First-principles data

ordered BaTe<sub>0.25</sub>S<sub>0.75</sub> (space group #221) by PET-OMAD-S+D3(BJ) (machine-learned potential) -> mixing enthalpy with respect to Fm-3m BaTe and Fm-3m BaS 73.70 meV atom⁻¹
ordered BaTe<sub>0.75</sub>S<sub>0.25</sub> (space group #221) by PET-OMAD-S+D3(BJ) (machine-learned potential) -> mixing enthalpy with respect to Fm-3m BaTe and Fm-3m BaS 60.96 meV atom⁻¹